| Formula | Space group | System | Method | Average volume per atom [Å3/atom] |
|---|---|---|---|---|
| GaAlNP | R3m | - | DFT (r2SCAN) | 16 |
| Al7PAs6 | Imm2 | +1% isotropic strain within the (001) plane | GFN1-xTB (tight binding) | 22 |